Computed values

Within r2SCAN, arsenic at an interstitial site (Asᵢ) in 3C-silicon carbide (remark: the guest may have taken a host atom's site) is found to have a distance from the As atom to its nearest neighbour, C (charge +5) of 1.91 Å, a distance from the As atom to its nearest neighbour, Si (charge +2) of 2.18 Å and a distance from the As atom to its nearest neighbour, Si (charge +1) of 2.21 Å.